Calculated properties

crystal & case & method & remark & result \\
\hline
polar orthorhombic Hf0.5Zr0.5O2 (space group 29) with cation-site Zn at 3.12% and compensating O vacancies on 1.56% of the O sublattice & coherently strained (111) film, 0% biaxial, disorder represented by one Zr16Hf15ZnO63 quasirandom cell, single ferroelectric domain, 1-axis long, 3-axis parallel to the fluorite-referenced polarization & r²SCAN+rVV10 & not checked against measurements & elastic constant C11 364 GPa; elastic constant C22 385 GPa; elastic constant C33 384 GPa; elastic constant C23 127 GPa; elastic constant C13 110 GPa; elastic constant C12 139 GPa \\
HF-induced rupture of the Si–Si bond in the model silicon cluster Si(SiH3)F2-SiH3 in water with HCl present & 1 mol dm⁻³ preassociated etchant, 3 further water molecules treated explicitly, direct adduct-free route, not the lowest-lying one located & ωB97M-V/C-PCM//B3LYP-D4 & this method missed its lab check & Gibbs energy of activation at 25 °C taken as the largest increase from the reactants or any preceding minimum 122.0 kJ/mol \\
gas-phase abstraction Ta((CH3)3CN)(N(CH3)2)3 + H → Ta(CH3C(CH2)(CH3)N)(N(CH3)2)3 + H2 & - & r²SCAN-D4//ωB97X-D3(BJ) & the same calculation in ωB97M-V missed its lab check on activation energies & ΔH‡(298 K) relative to separated reactants on the doublet surface 8.6 kJ/mol \\
ZrO2 in the monoclinic P21/c phase with cation-site fractions of 12.5% La and 6.25% Ge and a compensating O-site vacancy fraction of 3.12% & cell and ions relaxed to zero stress, single Zr26La4Ge2O62 SQS cell & PBEsol & not checked against measurements & direction-averaged optical permittivity 5.16 \\
amorphous InGaZnO4 with a low mass density of 4.75 g cm⁻³ & In atom (bonded to 5 O; to 4 O without the defect; 2.65 Å from the defect) at interstitial H (charge -1; as a hydroxyl; nearest metals Zn at 2.4 Å, In at 2.7 Å, In at 2.8 Å, Zn at 2.9 Å and In at 2.9 Å) & r2SCAN & such values missed their lab check, which had only other elements; a learned potential made the glass; metals trap two of the electrons, and in HSE06 such forms are almost never as stable as charge +1; includes a lasting rearrangement of the glass & ¹¹⁵In quadrupolar coupling constant C_Q 73 MHz; EFG asymmetry parameter η 0.28 \\
Si(100)-(2×1), with one H on each dimer atom & etch step (*Si)2(*SiH)SiH + H2O(g) + H2O(g) → (*Si)2SiH(OH) + *SiH2 + H2O(g) (H2O breaking the Si-Si dimer bond, with a second H2O as the proton's relay), 1.18 nm² cell & transition-state theory on ωB97M-V//r²SCAN+rVV10 & r2SCAN+rVV10 missed its lab check on barriers & log10 of the rate constant (s⁻¹) from the adsorbed state at 25 °C -10.6; log10 of the rate constant (s⁻¹) from the adsorbed state at 250 °C -1.8; log10 of the rate constant (s⁻¹) from the adsorbed state at 600 °C 2.7 \\
peroxo defect of charge +2 arising from hole self-trapping in noncrystalline In-Zn oxide (In:Zn molar ratio 1:2) & on atoms within a few Å of an O site at the top of the valence band, originally bonded to Zn at 1.99 Å, In at 2.12 Å, In at 2.41 Å, Zn at 2.49 Å, Fermi level at the conduction band minimum, against the perfect film & DD-PBE0 & a learned potential made the glass; not checked against measurements, and a related check on crystals missed; one site in one model & formation energy in charge state +2 3.18 eV \\
neutral loss of PF3 on electron ionization of gaseous RuH(PF3)2 (products: RuH(PF3)⁺ + PF3 + 2 e⁻) & - & r²SCAN-D4//ωB97X-D3(BJ) & not checked against measurements & thermodynamic threshold (T = 0 K) 9.70 eV \\